Computed values

Q: What does HISS give for a regular Si-Si bond with added F near the interface of SiO2 on Si0.75Ge0.25(001) strained to Si (1.5 Å into the Si0.75Ge0.25 from interface 1) (remark: one site in one model; shallow levels aren't counted; the passivant doesn't stay bonded at the defect; the defect moves or rebonds away from this site; its depth differs with its charge)?
A: The q(E_F = E_VBM), Si0.75Ge0.25 is 1 e and the equilibrium charge state with E_F at the conduction band edge of Si0.75Ge0.25 is -1 e.

Q: What does HISS give for N on Si's site near the interface of pseudomorphic Si0.75Ge0.25 on Si(001) (7.2 Å into the Si from interface 1, at a site bonded to 4 Si) (remark: one site in one model; shallow levels aren't counted)?
A: The q(E_F = E_VBM), Si0.75Ge0.25 is 1 e and the equilibrium charge state with E_F at the conduction band edge of Si0.75Ge0.25 is -1 e.